* O-deficient site (V_O) with added N close to the a-Al2O3/a-InGaZnO4 interface, distance from interface 1 into the amorphous InGaZnO4: 0.2 Å: HSE06 hybrid DFT (remark: one site in one model; one charge is only metastable; the glass itself may hold the carrier; includes a wider rearrangement of the stack; this method missed its lab check) transition level above valence band of amorphous InGaZnO4 (+2/+1) 2.65 eV
* model 2 of the a-SiO2/a-InGaZnO4 interface with a nearby O vacancy and added H, distance from interface 1 into the amorphous SiO2: 5.7 Å: HSE06 hybrid DFT (remark: one site in one model; one charge is only metastable; this method missed its lab check) transition level above valence band of amorphous InGaZnO4 (+1/0) 3.21 eV